Calculated properties

At the r2SCAN meta-GGA level, the Cu-Au-Sn compound Cu2AuSn (Fm-3m) (remark: doubtful) shows a ⟨dNN⟩ of 2.734 Å, a unit cell dimension a of 6.314 Å and an average nearest-neighbor distance at the 8-coordinate Au site of 2.734 Å.

At the RPBE level, magnesium bismuth titanium oxide (MgBi2TiO6) (R3) shows a computed bandgap of 2.7 eV.

According to PBEsol+D3(BJ), ZnCd5S5Se (P31m) has a computed bandgap of 1.0 eV.

According to GGA-PBEsol, CuPt-ordered In0.5Ga0.5Sb (+0.75% biaxial strain parallel to (0001)) has an average volume per atom of 32 A^3/atom.

At the GW (G0W0 from PBE) level, ordered Ge0.5Si0.5O2 (Cmmm) shows a computed Eg^dir of 5.550 eV.

According to GGA-PBEsol, MnFe2PdB2 (Cmm2) (+2% biaxial strain in the (100) plane) has an average volume per atom of 10 A^3/atom.

According to GGA-PBE, AlSbO4 (P3121) (under 3 GPa) has an electron band mass of 0.45 mₑ.

According to rev-vdW-DF2, Nb2WMoS8 (Pmm2) (+1% biaxial strain in the (010) plane) has a computed bandgap of 0.0 eV.